{"formula": "PtPd3Te8(10-10) slab", "sg": "P-3m1", "case": "7.0 Å film", "xc": "PBEsol", "WF [eV]": 4.8}
{"formula": "NiPtBi2(10-10) slab", "sg": "P-3m1", "case": "11.1 Å film", "xc": "mBEEF", "WF [eV]": 4.3}